DFT results

crystal & space group & system & functional & minimum direct band gap E_g (G0W0 on r2SCAN) [eV] & G₀W₀/r²SCAN gap difference E_g(direct) − E_g(fundamental) [eV] \\
\hline
K15Sc7Ir8O30 & C2/m & start: r²SCAN & G0W0 from r2SCAN & 3.86 & 0.00 \\